BeSO4 (I-4), +2.4% biaxial strain in the (001) plane by GLLB-SC => mean electron effective mass 0.66 m_e
lithium hexafluoroarsenate (R3̄) by PET-OMAD-S (machine-learned potential) => bulk modulus 16 GPa
Ta₂TiC₃ (P3̄m1), on the lattice of ZrTa2C3 by rev-vdW-DF2 => density of states within about 0.2 eV of the Fermi level 0.333 states/eV per atom
TaZrC₂ (P4/mmm), 1 + 1 superlattice by DFT-PBEsol => resistivity from phonons at 300 K (along c) 14.02 μΩ cm, electron-phonon coupling constant λ 0.578, electrons' mean free path at 300 K 6.440 nm
TaCoNiAl (P4mm) by DFT-PBE (remark: doubtful: it includes the strain energy of another functional's geometry) => formation energy -0.4 eV/atom
ZnMgSe₂ (R3̄m) by DFT-PBEsol => theoretical smallest direct gap 0.624 eV
rock-salt cesium fluoride, at 3 GPa by DFT-PBE (remark: doubtful) => mean linear thermal expansion coefficient at 300 K 21.27 10⁻⁶/K, mean Grüneisen parameter at 300 K 1.436; vs observed: CsF (Fm-3m) at ambient pressure: linear thermal expansion coefficient = 31.7 10⁻⁶/K; CsF (NaCl structure, Fm-3m) at ambient pressure: Grüneisen parameter = 1.49 (298 K, thermal expansion data)
AuAg2In (P-6m2) by AM05 (remark: doubtful) => density of states within about 0.2 eV of the Fermi level 0.304 states/eV per atom, mean Fermi velocity 8.738 10⁵ m/s
TaWMoP3 (P3m1) by DFT-r2SCAN => density of states within about 0.2 eV of the Fermi level 0.441 states/eV per atom, shear modulus (Hill average) 139.1 GPa, Young's modulus (Hill average) 347.0 GPa, elastic constant C11 342.7 GPa, elastic constant C12 131.2 GPa, elastic constant C13 167.5 GPa
cubic BAs (F-43m), -0.75% uniaxial strain along [110] by PET-MAD-S 1.6 (machine-learned potential) => mean lattice thermal conductivity at 300 K 1190 W/(m K), mean lattice thermal conductivity at 300 K with a single isotope of each element 1351 W/(m K); vs observed: unstrained BAs (zincblende, F-43m): thermal conductivity = 1300 W/(m K) (single crystal, 298 K)
AlCuAg (F4̄3m) by DFT (LDA) (remark: without LO-TO splitting) => highest zone-center phonon frequency 251 cm-1
Al₂InN₃ (P3m1), +3% biaxial strain in the (0001) plane by DFT-PBE => theoretical smallest direct gap 1.268 eV
zircon-type LuPO4 (I41/amd) by HSE06@PBE => theoretical band gap 8.0 eV; vs observed: band gap = 8.27 eV (approximate)
Zn₂CdSSe₂ (I4̄m2) by DFT-PBE (remark: without LO-TO splitting) => highest zone-center phonon frequency 272 cm-1
Ga2AlP2Sb (P3m1) by DFT-PBEsol => shear modulus (Hill average) 39.38 GPa, Young's modulus (Hill average) 99.57 GPa, elastic constant C11 128.0 GPa, elastic constant C12 45.39 GPa, elastic constant C13 35.88 GPa, elastic constant C33 143.4 GPa
SnSi₃ (Fmm2) by DFT-r2SCAN => formation energy 0.2 eV/atom